{"compound": "gaseous TaHF⁻", "system": "triplet, anion of: fluorohydridotantalum", "method": "ωB97X-D3(BJ)", "harmonic wavenumber (mode 1 of 3 in ascending order) [cm-1]": 205, "harmonic wavenumber (mode 2 of 3 in ascending order) [cm-1]": 570, "harmonic wavenumber (mode 3 of 3 in ascending order) [cm-1]": 1530}